Computed values

We ran r2SCAN+D3(BJ) on monoclinic Nb₃VO₁₀ (space group #6) (remark: doubtful) and found that its hole eff. mass (directional harmonic avg.) is 2.997 m_0.
We ran hybrid DFT (HSE06) on tetragonal Sc₄AsTe₃ (100) (space group #139) (thickness t = 14.2 Å) and found that its WF is 3.14 eV.
When tetragonal CuZn₂Al (100) (space group #139) (thickness t = 5.6 Å) is calculated with v2-sregTM (remark: doubtful), the mean density of states in a window of roughly ±0.2 eV centred on E_F is 0.350 states/eV per atom.
We ran DFT (r2SCAN) on trigonal La₂Pd₆B (0001) (space group #164) (thickness t = 15.9 Å) and found that its average nearest-neighbour interatomic distance is 2.325 Å, its film thickness measured between the outermost atomic centers is 13.55 Å and its smallest interatomic separation is 2.123 Å.
When orthorhombic AgBi₃O₄Br₂ (110) (space group #38) (thickness t = 5.9 Å) is calculated with vdW-DF2, the electron affinity (EA) is 3.32 eV.
We ran optB86b-vdW on triclinic Bi₃Sb₃S₂Te₇ (space group #1) and found that its m_e* is 0.17 m_0.
We ran r2SCAN+rVV10 on orthorhombic Mg₈Au₃Bi₂ (space group #65) and found that its mean density of states in a window of roughly ±0.4 eV centred on E_F is 0.249 states/eV per atom.
When BaAg3In (space group I4mm) is calculated with DFT-PBEsol, the volume is 25.2 Å3/atom.
When the (100) surface of Hf2NiSi2 (space group P4/mbm) (6.1 Å film) is calculated with hybrid DFT (HSE06), the electron affinity (EA) is 3.80 eV.
We ran r2SCAN+D3(BJ)-ATM on the point defect Rh_Bi⁰ in orthorhombic La₅Rh₂Bi (space group #69) (vs. pure elements, 32 atoms/cell) and found that its defect formation energy is 1.57 eV.
When monoclinic IrAgAuZn₆ (space group #8) is calculated with SevenNet-l3i5 (machine-learned potential), the B_0 is 116 GPa.
We ran DFT-PBEsol on As substituting for Se in antifluorite Na2Se (space group Fm-3m) (1 in 8) and found that its total spin moment m_s of the cell is 1 μB and its maximum site-projected spin moment is 0.317 μB.
When CoNiCu4 (space group P3m1) is calculated with AM05, the mean density of states in a window of roughly ±0.2 eV centred on E_F is 0.718 states/eV per atom, the spin polarization near the Fermi level is -53.89 % and the maximum site-projected spin moment is 1.557 μB.
We ran hybrid DFT (HSE06) on O substituting for N in MgHN (space group Ama2) (1 in 16) and found that its calculated largest spacing between adjacent energy levels near the Fermi level is 3.392 eV and its calculated gap between the highest occupied and lowest unoccupied levels is 0.000 eV.
We ran r2SCANh on monoclinic PbMgSnSe₃ (space group #5) and found that its median energy of optical transitions is 3.579 eV.
When cubic K₂NaIrH₆ (110) (space group #225) (thickness t = 11.3 Å) is calculated with DFT-PBEsol, the surface energy per unit area is 0.46 J m-2.
We ran r2SCAN+rVV10 on Mg substituting for Zn in LaZnNiGe2 (space group I-4m2) (1 in 5) and found that its substitutional energy is 0.13 eV.
We ran DFT-PBEsol on the point defect W_Mo in hexagonal Mo₂Ru₃Ni (space group #187) (12.5% W-doped) (remark: doubtful) and found that its total spin moment m_s of the cell is 1.292 μB.
We ran DFT (r2SCAN) on the point defect v_Ti⁰ (site 3 of 4) in orthorhombic Ti₆NbBi (space group #38) (supercell size: 32 atoms) and found that its maximum host-atom displacement Δr_max is 0.421 Å.
We ran HISS+SOC on the (010) surface of Pb3Zn2S2Te3 (space group Cm) (8.2 Å film) and found that its calculated direct gap E_g,dir is 1.367 eV.
When a neutral Al vacancy (site 2 of 2) in In2AlN3 (space group P3m1) (36-atom cell, from the pure elements) is calculated with DFT (r2SCAN), the defect formation energy is 7.86 eV.
When triclinic Ga₄Al₂PSb₄As (space group #1) is calculated with DFT (r2SCAN), the m_e* is 0.08 m_0.
We ran r2SCAN+D3(BJ)-ATM on a neutral As vacancy (next to 2 Al, 1 Ga and 1 In) in In3Ga2Al3As8 (space group P222) (32-atom cell) (remark: doubtful) and found that its total spin moment m_s of the cell is 0.333 μB and its maximum site-projected spin moment is 0.049 μB.
When the (001) surface of AgCu3In (space group P-1) (6.1 Å film) is calculated with DFT (LDA), the calculated bandgap energy is 0.00 eV.